| Formula | Space group | Theory | Result | experiment |
|---|---|---|---|---|
| chalcopyrite CuGaS2 | #122 | DFT (r2SCAN) | electron mass (in the ab plane) 0.19 m_e; electron mass (along c) 0.18 m_e | electron mass 0.13 m_e (phase-shift-difference) |
| HgC12N6H8Cl2 | P-1 | r²SCAN+rVV10 | electron mass (at 8° from a) 1.6 m_e; electron mass (at 9° from c) 4.0 m_e; electron mass (at 8° from the normal to the ac plane) 23 m_e | - |
| Rb2U3NbO12 | #12 | r²SCAN+U | electron mass (along b) 11 m_e | - |
| Ca8P5H | #82 | DFT (r2SCAN) | electron mass (in the ab plane) 2.9 m_e; electron mass (along c) 2.0 m_e | - |